We ran HSE06 on the BaCu2Sb2(100) surface in P4/nmm (9.3 Å thick) (remark: doubtful: it includes the strain energy of another functional's geometry) and found that its γ_surf is 0.65 J/m².
When the Ru4RhNi(11-20) surface in P3m1 (8.0 Å thick) is calculated with r2SCAN, the γ_surf is 3.20 J/m².
We ran r2SCAN on the (110) surface of Hf5MnFe4 in P4/mmm (6.6 Å film) and found that its γ_surf is 2.09 J/m².
We ran PET-MAD-S 1.6+D3(BJ) (machine-learned potential) on the Fr4HfTe4(110) surface in I-42m (16.4 Å thick) and found that its γ_surf is 0.25 J/m².
We ran WC on the (001) surface of rock-salt KBr in Fm-3m (16.4 Å film) and found that its γ_surf is 0.10 J/m².
When the Pd8Cu(110) surface in I4/mmm (11.5 Å thick) is calculated with r2SCAN+SOC (remark: doubtful: it includes the strain energy of another functional's geometry), the γ_surf is 1.71 J/m².
We ran r2SCAN on the ordered Hg0.6Zn0.4Se0.4Te0.6(010) surface in Cm (8.7 Å thick) and found that its γ_surf is 0.17 J/m².
When the YSeO3F(010) surface in P21/m (3.5 Å thick) is calculated with r2SCAN, the γ_surf is 0.60 J/m².
We ran HSE06 on the Au4In(100) surface in I4/m (9.9 Å thick) (remark: doubtful: it includes the strain energy of another functional's geometry) and found that its γ_surf is 0.90 J/m².
We ran HSE06 on the (110) surface of MgMo4Ir5 in P4/mmm (5.9 Å film) (remark: doubtful: it includes the strain energy of another functional's geometry) and found that its γ_surf is 3.24 J/m².
When the ordered In0.25Ga0.75P0.25As0.75(11-20) surface in R3m (6.1 Å thick) is calculated with PBEsol, the γ_surf is 0.68 J/m².
We ran PBEsol on the VB3(001) surface in C2/m (5.5 Å thick) and found that its γ_surf is 3.24 J/m².